Within rVV10, C5H3BrN2Se2 [P1] (pressure: 4 GPa) is found to have a directionally averaged hole effective mass (harmonic mean) of 1.208 mₑ.
Within vdW-DF2, chalcopyrite cadmium silicon diarsenide is found to have a directionally averaged hole effective mass (harmonic mean) of 0.084 mₑ.
Within GGA-PBEsol, CuAl2AsSe2 [I-4m2] is found to have a directionally averaged hole effective mass (harmonic mean) of 0.306 mₑ.
Within DFT-LDA, CaPb2Te3 [I4/mmm] (remark: doubtful) is found to have a directionally averaged hole effective mass (harmonic mean) of 0.135 mₑ.
Within GGA-PBEsol, PbZn3Te4 [I-42m] is found to have a directionally averaged hole effective mass (harmonic mean) of 0.522 mₑ, a stiffness matrix element C11 of 54.16 GPa, a stiffness matrix element C12 of 36.29 GPa, a stiffness matrix element C13 of 36.26 GPa and a stiffness matrix element C33 of 50.48 GPa.
Within GGA-PBEsol, FrAgSnCl2F4 [C2] (remark: doubtful) is found to have a directionally averaged hole effective mass (harmonic mean) of 5.834 mₑ.
Sn4HfS4Se6 [P3m1] (constrained to the Sn4GeS4Se6 lattice) was studied in rev-vdW-DF2, where its directionally averaged hole effective mass (harmonic mean) equals 0.760 mₑ.
NbF5 [P4/n] (at 4.5 GPa) was studied in vdW-DF (remark: doubtful), where its directionally averaged hole effective mass (harmonic mean) equals 6.206 mₑ.